4H-SnS2, +3% biaxial strain in the (0001) plane; rev-vdW-DF2; strain-induced change in total energy 16.61 meV atom⁻¹; average in-plane normal stress (+ tensile, − compressive) 3.768 GPa